First-principles data

formula & space group & system & method & remark & result \\
\hline
low-density non-crystalline InGaZnO$_{4}$ (mass density 5.24 g/cm³) & - & O atom (bonded to 3 Ga; 3.80 Å from the defect) at an O vacancy holding one H (charge +1; as H on metal; the missing O was bonded to 2 In and 1 Ga; nearest metals In at 2.0 Å, Ga at 2.0 Å, In at 2.1 Å, Ga at 3.0 Å and In at 3.5 Å) & LAK on r²SCAN geometries & such values missed their lab check; a learned potential made the glass & quadrupole coupling C_Q of ¹⁷O 4.50 MHz \\
amorphous Al$_{2}$O$_{3}$ film surface with an areal OH density of 7.2/nm² & - & MoO2Cl2 adsorbed on a full inhibitor layer of butyltrihydroxysilane (bound by Si(nBu)(OH)3 + OH* → SiC4H11O3* + H2O; 3.6 per nm²), less one molecule per cell,, A = 1.11 nm², P = 10 Pa & transition-state theory on HSE06-D3(BJ)//r²SCAN+rVV10 & not checked against measurements; one patch of a glass that a learned potential made; the reference layer relaxed to a lower form; the slab has a lower form; with estimated vibrations & log10 of the equilibrium fractional coverage by the intact molecule, ignoring reactions (400 °C) -6.2 \\
monoclinic (P21/c) HfO$_{2}$ with Al on 6.25% and Ce on 3.12% of cation sites and compensating vacancies on 1.56% of O sites & - & fully relaxed Hf$_{29}$Al$_{2}$CeO$_{63}$ supercell, one special quasi-random structure & DFT-PBEsol & not checked against measurements & energy relative to the polar Pca21 phase -48.4 meV per formula unit \\
the gas-phase dissociative ionization e⁻ + AlMe(Me-amd) → Al(Me-amd)⁺ + CH3 + 2 e⁻ & - & Me-amd: N,N'-dimethylacetamidinato & B2GP-PLYP-D3(BJ)//ωB97X-D3(BJ) & not checked against measurements & thermochemical threshold energy at 0 K 8.49 eV \\
the reaction CH2CHC(O)CHCHC* + O* → CH2CHC(O)CHCC* + OH* on Rh(211) & - & - & rev-vdW-DF2 & not checked against measurements & reaction energy (each species adsorbed separately) -0.01 eV \\
a-In–Ga–Zn–O with cation ratio In:Ga:Zn = 1:3:2 & - & Zn atom (bonded to 4 O; 2.75 Å from the defect) at interstitial H (charge +1; as a hydroxyl; nearest metals Ga at 2.3 Å, Zn at 2.4 Å, Zn at 2.7 Å, Zn at 2.7 Å and Ga at 3.2 Å) & DFT-r2SCAN & not checked against measurements; a learned potential made the glass; without the cell's charged background, about 0.2 eV higher per unit of positive charge; with the core hole its sign may differ & initial-state Zn 1s binding-energy shift (relative to its element's mean in the defect-free film) 0.79 eV; initial-state Zn 1s binding-energy shift (relative to the same atom without the defect) 0.06 eV \\
N dangling bond (backed by two Si) near the interface of Si$_{3}$N$_{4}$ on the polar faces of GaN & - & amorphous Si$_{3}$N$_{4}$ on GaN(000$\bar{1}$) (N face), interface no. 2, 3.4 Å from the interface into the Si$_{3}$N$_{4}$ & DFT-r2SCAN & one site in one model; shallow levels aren't counted & stable charge with the Fermi level at the VBM of GaN 0.00 e; stable charge with the Fermi level at the CBM of GaN -1 e \\
low quartz (SiO$_{2}$) & - & vacancy-P pair ($\mathrm{Vac_{Si}}$–$\mathrm{P_{Si}}$), defect charge -3, C1 point symmetry & DFT-r2SCAN & further local modes may be missing & bond length P-O (the shortest at the defect) 1.449 Å; net spin moment 0 μB \\
perovskite-phase BaTiO$_{3}$ with Hf occupying 4 of the Ti sites in 8 formula units & - & one quasi-random cell, stress-free, space group Cc & DD-PBE0 on r²SCAN+rVV10 geometries & not checked against measurements & theoretical band gap 4.4 eV \\
aqueous-phase scission of the yttrium–oxygen bond in YCl$_{2}$(H$_{2}$O)-OY(OH)$_{2}$(H$_{2}$O) (a molecular model for Y$_{2}$O$_{3}$) by HF & - & 3 additional explicit H₂O, etchant at 1 mol L⁻¹, path starting with binding of the new group at the metal center & PBE0-D3(BJ)/SMD//B3LYP-D4 & this method missed its lab check; includes the metal's uptake of water; the metal may hold too few waters; forms with a further bridge, which can be much lower, were left out & Gibbs energy of the reactant complex relative to the separated reactants (25 °C) -95.4 kJ/mol; Gibbs energy of the first transition state relative to the separated reactants (Y-F forms, 25 °C) -70.8 kJ/mol; Gibbs energy of the first intermediate relative to the separated reactants (with the bond whole and a new group other than water on the metal, 25 °C) -112.7 kJ/mol; Gibbs energy of the second transition state relative to the separated reactants (2 H transfers, 25 °C) -82.4 kJ/mol; Gibbs energy of the second intermediate relative to the separated reactants (with the bond whole and a new group other than water on the metal, 25 °C) -76.3 kJ/mol; Gibbs energy of the third transition state relative to the separated reactants (Y-O breaks, 25 °C) -77.0 kJ/mol \\
NbC & Fm$\bar{3}$m & Nb vacancy ($\mathrm{Vac_{Nb}}$) diffusion, diffusion of the material's own atoms & optB86b-vdW on r²SCAN geometries & not checked against measurements; activation energies built on it missed their lab check & migration barrier (in all three dimensions) 5.12 eV \\
Cu$_{2}$O(100) with 5.6×10¹⁴ cm⁻² bridging OH (copper native oxide model) & - & reaction O-H* + Ru(PhEt)(Et-chd) → O-Ru(Et-chd)(PhEt·H)* (Ru(PhEt)(Et-chd) = (1-ethyl-1,4-cyclohexadiene)(ethylbenzene)ruthenium), supercell area of 1.43 nm² & HSE06-D3(BJ)//r²SCAN+rVV10 & r2SCAN+rVV10 missed its lab check on barriers; a lower path may exist; crowded by its periodic images & activation barrier (from the adsorbed state) 1.99 eV \\